Calculated properties

silicon(IV) oxide in Pna2_1, (010) slab, 7.1 Å thick film | PBE | E_vac − E_VBM 8.0 eV; vs expt.: SiO2 (amorphous): ionisation energy = 9.4 eV
zinc-blende cadmium monosulfide, (110) slab, 16.7 Å thick film | HSE06 | E_vac − E_VBM 6.6 eV; vs expt.: CdS (phase not stated): ionisation energy = 6.7 eV (single crystal, (110) face, 1x1 surface)